Calculated properties

Task: estimate the r2SCAN meta-GGA result for a Zn-on-Ta substitution (Zn(Ta)) in TiTaN2 [I41/amd, no. 141] (an ordered alloy).
Answer: Zn Bader charge 1.23 e, magnetic moment on the Zn atom 0 μB, defect relaxation volume -0.2 Å^3 and d_min(Zn-N) 2.11 angstrom